First-principles data

formula, system, theory, remark, thermochemical threshold at 0 K [eV]
gas-phase dissociative ionization e⁻ + ZnMe(OPh) → ZnMe + OPh⁺ + 2 e⁻, -, B2GP-PLYP-D3(BJ)//ωB97X-D3(BJ), not checked against measurements, 11.77
"electron-induced cleavage of a free MoO2Cl2(AsH3) molecule into neutral MoO2Cl2, the AsH3⁺ fragment ion and 2 outgoing electrons", -, PBE0-D3(BJ)//ωB97X-D3(BJ), not checked against measurements, 9.79
gas-phase DI channel e⁻ + GeH2(OH) → 2e⁻ + GeH(OH)⁺ + H, -, CCSD(T)//ωB97X-D3(BJ), not checked against measurements, 10.88
Cl⁻ + SiFBr2⁺ ion-pair channel of gas-phase SiFClBr2 under electron impact, -, B2GP-PLYP-D3(BJ)//ωB97X-D3(BJ), not checked against measurements, 8.98
the gas-phase ion-pair formation e⁻ + RuO2H2 → RuO2H⁺ (rearranged) + H⁻ + e⁻, -, ωB97M-V//ωB97X-D3(BJ), "not checked against measurements; unsure, as CCSD(T) disagrees", 10.86
the gas-phase ion-pair formation e⁻ + SnH(OH)2 → Sn(OH)2⁺ + H⁻ + e⁻, -, PBE0-D3(BJ)//ωB97X-D3(BJ), not checked against measurements, 9.67
gas-phase dissociative electron attachment e⁻ + GaH(OiPr) → Ga(OiPr) + H⁻, -, PBE0-D3(BJ)//ωB97X-D3(BJ), not checked against measurements, 0.46
the gas-phase dissociative electron attachment e⁻ + GeMeI2 → GeMeI⁻ + I, -, PBE0-D3(BJ)//ωB97X-D3(BJ), not checked against measurements, 0.32
the gas-phase ion-pair formation e⁻ + ZnH(OEt) → Zn(OEt)⁺ + H⁻ + e⁻, -, r²SCAN-D4//ωB97X-D3(BJ), not checked against measurements, 10.93
gas-phase dissociative ionization e⁻ + Hf(CF3)(OMe)3 → Hf(OMe)3⁺ + CF3 + 2 e⁻, -, ωB97M-V//ωB97X-D3(BJ), not checked against measurements, 9.57
I⁻ + BFI⁺ ion-pair channel of gas-phase BFI2 under electron impact, -, PBE0-D3(BJ)//ωB97X-D3(BJ), not checked against measurements, 7.93
gas-phase DI channel e⁻ + C2F6 → 2e⁻ + C2F5⁺ + F, parent molecule: hexafluoroethane, CCSD(T)//ωB97X-D3(BJ), -, 14.63
gas-phase DI channel e⁻ + RuO2(OH) → 2e⁻ + RuO(OH)⁺ + O, -, PBE0-D3(BJ)//ωB97X-D3(BJ), not checked against measurements, 13.08
gas-phase ion-pair formation e⁻ + 1-C6H12 → nPr⁺ (rearranged) + allyl⁻ + e⁻, "parent molecule: 1-hexene, allyl: allyl radical", ωB97M-V//ωB97X-D3(BJ), not checked against measurements, 9.72
gas-phase ion-pair formation e⁻ + BH(OMe)2 → BH(OMe)⁺ + OCH3⁻ + e⁻, -, PBE0-D3(BJ)//ωB97X-D3(BJ), not checked against measurements, 10.68
the gas-phase dissociative electron attachment e⁻ + TiHF2 → TiHF⁻ + F, -, PBE0-D3(BJ)//ωB97X-D3(BJ), not checked against measurements; a ground state's spin is unsure, 5.59
the gas-phase ion-pair formation e⁻ + PtOF → PtO⁺ + F⁻ + e⁻, -, PBE0-D3(BJ)//ωB97X-D3(BJ), not checked against measurements; a ground state's spin is unsure, 10.47
gas-phase dissociative ionization e⁻ + LaMeCl2 → LaMeCl⁺ + Cl + 2 e⁻, -, PBE0-D3(BJ)//ωB97X-D3(BJ), not checked against measurements, 10.82
Ag⁺ + CO + 2e⁻ product channel in the electron ionization of gas-phase Ag(CO), -, B2GP-PLYP-D3(BJ)//ωB97X-D3(BJ), not checked against measurements, 7.62
MoCl + H⁻ channel of DEA to gaseous MoHCl, -, r²SCAN-D4//ωB97X-D3(BJ), not checked against measurements, 1.76
gas-phase dissociative electron attachment e⁻ + ZnCl2(NMe3) → ZnCl2⁻ + NMe3, -, B2GP-PLYP-D3(BJ)//ωB97X-D3(BJ), not checked against measurements, 0.05
the gas-phase dissociative ionization e⁻ + Sn(SH) → Sn + SH⁺ + 2 e⁻, -, CCSD(T)//ωB97X-D3(BJ), not checked against measurements; an atom's spin-orbit lowering may be too small, 13.28
gas-phase dissociative ionization e⁻ + SiH(NMe2)2 → SiH(NMe2) + NMe2⁺ + 2 e⁻, -, CCSD(T)//ωB97X-D3(BJ), "not checked against measurements; a ground state's spin is unsure; the ion is taken intact, though it has a lower isomer", 11.13
gas-phase dissociative electron attachment e⁻ + ZnEt(nPr) → Zn(nPr)⁻ + C2H5, -, B2GP-PLYP-D3(BJ)//ωB97X-D3(BJ), not checked against measurements, 1.96
gas-phase dissociative electron attachment e⁻ + Te(OH)(OEt) → Te(OH)⁻ + OEt, -, ωB97M-V//ωB97X-D3(BJ), not checked against measurements; a structure keeps a stray imaginary mode, 0.51
gas-phase dissociative ionization e⁻ + SiEt2Cl → SiEt2⁺ + Cl + 2 e⁻, -, CCSD(T)//ωB97X-D3(BJ), not checked against measurements, 11.38
the gas-phase dissociative electron attachment e⁻ + ZrCl3(OPh) → ZrCl3 + OPh⁻, -, r²SCAN-D4//ωB97X-D3(BJ), not checked against measurements, 1.94
F-loss channel forming TaF2(OH)⁻ in DEA to gaseous TaF3(OH), -, PBE0-D3(BJ)//ωB97X-D3(BJ), not checked against measurements, 5.22
the gas-phase dissociative ionization e⁻ + dmbd → CH3CCH2⁺ + CH3CCH2 + 2 e⁻, "parent molecule: 2,3-dimethyl-1,3-butadiene", r²SCAN-D4//ωB97X-D3(BJ), -, 11.76
CHFCl + I⁻ channel of DEA to gaseous CHFClI, -, PBE0-D3(BJ)//ωB97X-D3(BJ), not checked against measurements, -0.95
gas-phase dissociative electron attachment e⁻ + MoCl4(NCMe)2 → MoCl3(NCMe)2⁻ (as loosely held pieces) + Cl, NCMe: acetonitrile, PBE0-D3(BJ)//ωB97X-D3(BJ), not checked against measurements, 1.20
gas-phase dissociative electron attachment e⁻ + Hf(NMe2)2(OMe) → Hf(NMe2)2⁻ + OCH3, -, B2GP-PLYP-D3(BJ)//ωB97X-D3(BJ), not checked against measurements, 5.06